First-principles data

With B3LYP-D4/C-PCM with no outer waters, we obtain for the uncharged aqueous species [Ti(H₂PO₂)(OH)₃(H₂O)₂] (distorted octahedral, singlet, ligand bound by 1 O; ligand, in any protonation state: hypophosphite) a bond length between Ti and the ligand O atom of 2.005 Å, a shortest Ti–O(hydroxide) distance of 1.829 Å, a longest Ti–OH bond length of 1.843 Å, a min. Ti–water bond length of 2.230 Å and a largest Ti–O_w bond distance of 2.277 Å.

Calculations on [Ti(H₃SiO₄)(OH)(H₂O)₄]2+ in water (octahedral, singlet, ligand bound by 1 O, protonated at O ×3; ligand, in any protonation state: silicate) with B3LYP-D4/C-PCM with no outer waters yield a bond length between Ti and the ligand O atom of 1.790 Å, a Ti–O(hydroxo) bond length of 1.771 Å, a min. Ti–water bond length of 2.055 Å and a largest Ti–O_w bond distance of 2.152 Å.